NbPt7B (P4/mcc), (001) surface by DFT-LDA => surface energy γ 1.67 J m⁻²
Y3NiAl3TiO12 (Ia-3), (110) surface by r²SCAN => surface energy γ 1.73 J m⁻²
Mo2IrPt (Pmma) by r²SCAN => magnetic moment per atom 0.00 μB/atom
Na2CuAl3Si3 (Imm2) by r²SCAN => volume per atom 18.6 Å3/atom
Bi2BeV2O9 (Cmc2_1) by r²SCAN+rVV10 => calculated electronic band gap 1.18 eV
LiZnGaAs2 (P-4m2) by r²SCAN => magnetic moment per atom 0.00 μB/atom
Bi4Ru6O19 (P1) by r²SCAN => modulus of elasticity in shear 48 GPa, E-modulus 121 GPa
Cs3VMo2(SO4)6 (C2/m) by r²SCAN+U => formation energy -1.91 eV per atom
Si30BC28N (P3), temperature: 300, carriers: electrons, doping: 19 by r²SCAN => electron mobility μe at 300 K along the second-highest-mobility axis (AMSET) 1837 cm2/V·s, relative contribution of polar optical phonons to electron scattering in the pure crystal at 300 K 57 %, electron POP scattering rate at 300 K (undoped crystal) 1.5 per ps, μn from AMSET at 300 K and 10¹⁹ electrons/cm³ 141 cm2/V·s, σ (AMSET, ne = 10¹⁹ cm⁻³, T = 300 K) 226 S/cm, AMSET-calculated best-axis power factor (PF) at 300 K, maximized over electron concentration 39.2 μW/(cm K²)
Ni8OSe15 (P1) by r²SCAN => compression modulus 72 GPa
Zr5O4N4 (F-43m) by DD-r²SCANH with spin-orbit coupling => bandgap difference (lowest direct − fundamental, DD-r2SCANH) 0.25 eV
Ba2BiVO6 (Cmc2_1), (010) slab by r²SCAN => surface energy γ 0.48 J m⁻²